| compound | symmetry | case | method | remark | result |
|---|---|---|---|---|---|
| La₂RhAl₄Ge₂ (100) | I4/mmm | slab thickness = 6.4 Å | GGA-PBEsol | - | mean density of states in a window of roughly ±0.2 eV centred on E_F 0.560 states/eV per atom |
| VNi (110) | P4/nmm | slab thickness = 10.4 Å | r²SCAN+rVV10 | - | surface formation energy 2.8 J m⁻² |
| dihafnium sulfide | P6₃/mmc | Cd_{Hf}, 1-in-16 replacement | r²SCAN | - | unit cell dimension a 3.378 Å; cell parameter along the c axis 11.83 Å; average distance from the impurity site to the 3 nearest atoms 2.884 Å; relative change in mean atomic volume 0.506 % |
| TiAl | Pmma | (010) surface, 17.4 Å film | r²SCAN | - | surface formation energy 1.6 J m⁻² |
| Ru2B3 | P63/mmc | Ga substituting for B (6-fold site), 1 in 24 | HSE | - | ΔE_sub 2.2 eV |
| AgCuAl₂S₄ | I4̄2m | - | r²SCAN+D3(BJ)-ATM | - | ΔH_f -1.0 eV atom⁻¹ |
| HfMo3Se2Te6 | P3m1 | - | optB86b-vdW | - | mean density of states in a window of roughly ±0.4 eV centred on E_F 0.274 states/eV per atom |
| TaMoRh₃Co₃ | P6̄m2 | Hᵢ⁰, 24 atoms/cell | GGA-PBEsol | doubtful: the result may have an error that comes from the set-up or the analysis | mean density of states in a window of roughly ±0.4 eV centred on E_F 0.805 states/eV per atom |